Calculated properties

non-crystalline In–Ga–Zn oxide with [In]:[Ga]:[Zn] = 5:1:3, O atom (neighbours Zn at 1.88 Å (which has 4 O), In at 2.05 Å (5 O), In at 2.09 Å (6 O); 3.1 Å from the defect) at interstitial H (charge -1; as H on metal; nearest metals In at 1.8 Å, In at 2.0 Å, Zn at 2.5 Å, Zn at 2.7 Å and In at 2.9 Å)
functional: HSE06 ΔSCF on r2SCAN geometries
remark: not checked against measurements; a learned potential made the glass; usually not the lowest form at this charge; without the cell's charged background, about 0.2 eV higher per unit of positive charge
oxygen 1s core-level binding energy minus its mean value in the film without defects: -0.36 eV

pseudomorphic Zn bilayer on the Cu(100) surface
functional: r2SCAN+rVV10
remark: the added element's arrangement is assumed
d-band center of surface-layer Zn relative to the Fermi level: -7.66 eV

second intermediate in the aqueous cleavage of the Si-O bond of SiF3-OH by H3PO4 with H3O⁺, 3 further explicit waters, etchant at 1 mol/L, its parts already together, associative path; at this point: adduct
functional: ωB97M-V/SMD//B3LYP-D4
bond order (Wiberg) of the Si–O linkage to the departing fragment: 0.47
intrinsic atomic orbital (IAO) charge on the Si center: 2.06 e
IAO charge on the leaving O: -0.73 e

clean Cu₂O(111), reaction Cu* + HCl(g) + 2 CO(g) → Cu vacancy holding 1 H + CuCl(CO)2(g) at a top Cu atom (originally bonded to 1 O), 1.24 nm² surface cell
functional: r2SCAN+rVV10
remark: not checked against measurements; its electronic state is in doubt
overall reaction energy per removed atom: -1.22 eV

bond scission in adsorbed C₂H₂ to give 2 CH* on Rh(100)
functional: optB88-vdW//rev-vdW-DF2
remark: not checked against measurements
Δ_rE for separately adsorbed species: -0.41 eV

clean Mo(110), F atom (bonded to C, and to Mo of the surface) of intact adsorbed CH3F, adsorbed at a surface density of 0.89 × 10¹⁴ per cm²
functional: RPBE ΔSCF on r2SCAN+rVV10 geometries
remark: not checked against measurements
F 1s binding energy shift relative to F bonded to C in gas-phase CH₃F (work function of the adsorbate-free surface added): -1.62 eV

clean (101̄0) facet of wurtzite ZnO, band of the antisymmetric Hf-O stretch of O bonded to Hf and three Zn (mixed with the Zn-O stretch of O bonded to Hf and three Zn; one mode per cell) at the reacting site after the step HfCl4 → HfCl3* + Cl*, cell area 1.3 nm²
functional: r2SCAN+rVV10
remark: the product may have lower forms
mean length of the bonds involved in the stretch: 2.017 Å
Cartesian IFC between the bonded atoms in the bond direction: 11.4 eV/Å²

2H-tungsten(IV) selenide, rhenium incorporated on the tungsten sublattice complexed with a vacant selenium site, 2H polytype, experimental lattice constants, charge state +1
functional: r2SCAN
q_Bader(Se) averaged over 2 atoms 4.1 Å from the defect center: -0.54 e
Bader charge of one Se atom 4.2 Å from the defect center: -0.50 e
q_Bader(W) averaged over 2 atoms 4.2 Å from the defect center: 1.09 e

reaction in water in which the ClO⁻ anion oxidizes the Ge–H bond of GeH₃-H, concerted oxidation with 3 additional explicit waters, etchant concentration 1 mol L⁻¹
functional: DLPNO-CCSD(T)/CBS//B3LYP-D4 plus ωB97M-V/SMD solvation
remark: this method missed its lab check
complexation free energy at 25 °C (reactant complex minus separated reactants): 27.8 kJ/mol
Gibbs energy of the transition state relative to the separated reactants (Ge-O forms, H-O forms, Ge-H breaks and O-Cl breaks, 25 °C): 124.3 kJ/mol
G(product complex) − G(separated reactants) at 25 °C: -321.2 kJ/mol

non-crystalline SnO₂, reaction Sn-O + H2 → Sn-H + H-O of one molecule with one Sn-O bond, scission of a representative 2.03 Å bond, with 6 O around the attacked tin and 3 Sn around the leaving oxygen, whose other bonds lie 107° and 127° from it
functional: transition-state theory on r2SCAN+rVV10
remark: not checked against measurements; a learned potential made the glass; may be several orders of magnitude too high; the search is unsure in glasses with a metal; reducing the cations instead may be far more favourable; the attacked bond doesn't fully break; no tunnelling or back reaction
log₁₀ of the elementary-step rate constant in s⁻¹ once the molecule has reached the bond, at 25 °C: -15.6
log10 of the number of reactions per bond per second at 25 °C when equilibrated with the gas at 1 bar: -29.6

monoclinic zirconium(IV) oxide, fluorine incorporated on the oxygen sublattice complexed with yttrium incorporated on the zirconium sublattice, charge -1, spin 1/2, on the O site with 3 Zr at a mean 2.09 Å, about C1 symmetry, nucleus: Zr with 7 O at 2.08 to 2.26 Å, 3.24 Å from the atom with the most spin
functional: PBEsol on HSE06 geometries
remark: hardly checked against measurements for such a metal; the orbital term is left out, and may be large; the isotropic part lacks core polarization
anisotropic component (A∥ − A_iso)/2 of the ⁹¹Zr hyperfine tensor: -6.14 MHz

indium monophosphide, carbon incorporated on the phosphorus sublattice complexed with silicon incorporated on the indium sublattice, charge 0, atom: C with 1 Si at 1.87 Å and 3 In at 2.30 Å, part of the defect
functional: HSE06 ΔSCF on r2SCAN geometries
remark: such values missed their lab check; one k-point can split like atoms by about 0.3 eV
ΔE_B(C 1s) relative to C_P (q = -1): 0.64 eV

a shorted capacitor of polar (Pca21) Hf0.5Zr0.5O2 (001) between W(110) electrodes, 8 cation planes thick, ordered alloy, bcc W strained to fit the film, abrupt single-domain model, polarization counted from cubic fluorite, with Zr in place of all the outermost cations at its top interface, polarized toward the top interface
functional: r2SCAN+rVV10
remark: not checked against measurements
out-of-plane zero-field polarization of the structure at the film center, relative to cubic fluorite: 59.2 μC cm⁻²
electric flux density at the center of the film: 60.6 μC cm⁻²
out-of-plane lattice strain in the center of the film relative to bulk under the same in-plane strain: -0.3 %
bulk ⟨Δz⟩ (mean out-of-plane polar cation–anion offset): 0.29 Å

gallium mononitride, fluorine incorporated on the nitrogen sublattice complexed with germanium incorporated on the gallium sublattice, total spin moment of 0 μB in the +3 charge state and 1 μB in the +2 charge state
functional: HSE06 + one-dimensional multiphonon theory
remark: one charge is never the lowest (negative U); the pair isn't bound at some charges; one vibration describes it poorly; from an extrapolated curve; near or past the s-wave limit, so it only shows fast capture; such values missed their lab check badly, and real capture can be far faster
direct non-radiative multiphonon capture cross-section for electrons at room temperature, defect initially in charge state +3: 4.5e-12 cm²
direct non-radiative multiphonon capture cross-section for electrons at 150 K, defect initially in charge state +3: 1.1e-11 cm²
direct non-radiative multiphonon capture cross-section for electrons at 450 K, defect initially in charge state +3: 2.6e-12 cm²
electron trapping coefficient at room temperature via direct multiphonon emission, trap charge state +3 prior to capture: 0.00012 cm³/s
apparent activation energy for thermally activated electron capture, from σ_n(T) near 300 K, capture at charge +3: -0.03 eV

non-crystalline In–Ga–Zn oxide with [In]:[Ga]:[Zn] = 1:3:2, Zn atom (bonded to 4 O; 3.76 Å from the defect) at interstitial H (charge -1; as H on metal; nearest metals Zn at 1.8 Å, In at 2.0 Å, Zn at 2.0 Å, Ga at 3.1 Å and Zn at 3.6 Å)
functional: r2SCAN
remark: not checked against measurements; a learned potential made the glass; usually not the lowest form at this charge; includes a lasting rearrangement of the glass; without the cell's charged background, about 0.2 eV higher per unit of positive charge; with the core hole its sign may differ
Zn 1s binding energy shift in the initial-state approximation, relative to the Zn mean in the pristine film: 0.19 eV
Zn 1s binding energy shift in the initial-state approximation, relative to the same atom without the defect: 0.05 eV

gaseous Ru(CO)(tBu-dad), name: carbonyl(1,4-di-tert-butyl-1,4-diazabutadiene)ruthenium
functional: ωB97M-V//ωB97X-D3(BJ)
weight of Ru-centered 4d orbitals in the relaxed anion's excess-electron orbital: 67 %
weight of N-centered 2p orbitals in the relaxed anion's excess-electron orbital: 11 %
weight of Ru-centered 5s orbitals in the relaxed anion's excess-electron orbital: 9 %
weight of C-centered 2p orbitals in the relaxed anion's excess-electron orbital: 8 %
RMS orbital radius of the additional electron in the relaxed negative ion: 1.6 Å

Ca-doped, O-deficient tetragonal ZrO₂ (P42/nmc) with Ca on 6.25% of cation sites and compensating vacancies on 3.12% of O sites, lattice-matched to the polar phase's (001) plane under 0% biaxial strain, own minimum-energy orientation, cation disorder from a single Zr₃₀Ca₂O₆₂ SQS
functional: PBEsol
remark: not checked against measurements; the tetragonal cell is distorted, and is tetragonal only on average
shortest cell edge in the pseudocubic setting: 5.079 Å
intermediate pseudocubic lattice parameter: 5.123 Å
max(a_pc, b_pc, c_pc): 5.206 Å

the reaction H2* → 2 H* on Ru(0001) precovered with 6.9 CH3 per nm², 1.02 nm² cell
functional: rev-vdW-DF2
H–H distance at the transition state (breaking bond): 1.08 Å
imaginary frequency of the transition state (magnitude, rigid slab): 568 cm⁻¹
q_ads(TS), net Bader charge: -0.15 e

the aqueous cleavage of the Si-Si bond of Si(OH)F-Si on an edge of a ten-atom cage cut from silicon and capped with H, as on a (100) face (a cluster model of silicon) by HF with H3O⁺, 3 further explicit waters, etchant at 1 mol/L, its parts already together, associative path
functional: LC-ωPBE-D3(BJ)/SMD//B3LYP-D4
remark: this method missed its lab check
free energy of activation ΔG_act (25 °C, max. rise from reactants or any prior minimum): 107.7 kJ/mol
log10 of the Eyring rate constant per bond (s⁻¹) at 25 °C and 1 M preassociated etchant: -6.1

Si2N2O (Cmc21), B on Si's site next to P on Si's site, charge +1, spin 1/2, about C1 symmetry
functional: HSE06
remark: not fully relaxed
spin population summed over all B atoms: -0.01 electrons
spin population summed over all N atoms: 0.92 electrons
spin population summed over all O atoms: 0.09 electrons
spin population summed over all P atoms: 0.00 electrons
spin population summed over all Si atoms: -0.01 electrons

bare bixbyite Y2O3(111), reaction Y* + 3 Htfac(g) → Y vacancy holding 3 H + Y(tfac)3(g) (tfac = trifluoroacetylacetonate) at a top Y atom (originally bonded to 5 O), 1.94 nm² cell
functional: RPBE//r2SCAN+rVV10
remark: r2SCAN+rVV10 missed its lab check on which materials etch
overall reaction energy per removed atom: -1.69 eV

gas-phase abstraction SiH(N(CH3)2)3 + O → SiH(N(CH2)(CH3))(N(CH3)2)2 + OH
functional: PW6B95-D3(BJ)//ωB97X-D3(BJ)
298 K reaction enthalpy: -52.6 kJ/mol

HfO₂ (polar orthorhombic, No. 29) doped with Al and Nb on 6.25% and 6.25% of the cation sites respectively, uniform cation-plane-crossing switching path through Pbcm (oxygen crosses), (001) film, ε_biax = 0%, one quasirandom Hf₂₈Al₂Nb₂O₆₄ cell
functional: LDA
remark: the same calculation in r2SCAN+rVV10 missed its lab check; real films switch at far lower fields
intrinsic coercive field from the maximum slope of the switching path, forward: 16.4 MV/cm
intrinsic coercive field for backward switching, from the steepest slope of the energy path: 15.6 MV/cm

clean ZrN(100) surface, ordered monolayer of the thiol C18H38S (R-SH → RS* + ½ H2, R = octadecyl), 3.82 molecules/nm², 2 per cell
functional: r2SCAN+rVV10 on rev-vdW-DF2 geometries
remark: this kind of calculation missed its lab check; such changes were mostly too negative
coating-induced work function change: 1.10 eV